DFT results

With DFT (r2SCAN), we obtain for the (112) surface of Rh2FeSb [I4/mmm] (ending in Rh2FeSb over Rh2FeSb) a mean of the two principal surface stresses (tension positive) of 2.5 N/m.

Calculations on the U2Cs2O7(20-1) surface [No. 12] (terminated by O over O and U) with DFT (r2SCAN) yield a mean of the two principal surface stresses (tension positive) of 0.4 N/m.

With DFT (r2SCAN), we obtain for the CuDySb2(001) surface [No. 129] (terminated by half a layer of Sb over Dy) a mean of the two principal surface stresses (tension positive) of 0.3 N/m.

With DFT (r2SCAN), we obtain for the (10-11) surface of Sc2RuZn3 [R-3m] (ending in half a plane of Zn over Sc) a mean of the two principal surface stresses (tension positive) of 1.8 N/m.

With DFT (r2SCAN), we obtain for the Nb4Sr5O15(0001) surface [No. 165] (terminated by Sr over 3 O) a mean of the two principal surface stresses (tension positive) of -0.9 N/m.

Calculations on the InLi2(110) surface [No. 63] (terminated by Li over Li and In) with DFT (r2SCAN) yield a mean of the two principal surface stresses (tension positive) of 0.2 N/m.

Calculations on the V2CrS4(100) surface [No. 12] (terminated by half a layer of Cr over S) with DFT (r2SCAN) yield a mean of the two principal surface stresses (tension positive) of -0.1 N/m.

Calculations on the IrZrSi(100) surface [No. 62] (terminated by Zr over Ir) with DFT (r2SCAN) yield a mean of the two principal surface stresses (tension positive) of -1.3 N/m.

Calculations on the (011) surface of Sc2TeS2 [Immm] (ending in S over Sc) with r2SCAN+rVV10 yield a mean of the two principal surface stresses (tension positive) of 0.3 N/m.

With DFT (r2SCAN), we obtain for the (001) surface of La9Ru4In5 [I4/mmm] (ending in 4 La over LaRu4In5) a mean of the two principal surface stresses (tension positive) of 1.8 N/m.

With DFT (r2SCAN), we obtain for the Ir3RuO8(001) surface [No. 71] (terminated by 2 O over RuIr3O4) a mean of the two principal surface stresses (tension positive) of 1.2 N/m.

Calculations on the SmTlSe2(10-110) surface [No. 166] (terminated by Se over TlSm) with r2SCAN+rVV10 (remark: 4f levels left out) yield a mean of the two principal surface stresses (tension positive) of 0.3 N/m.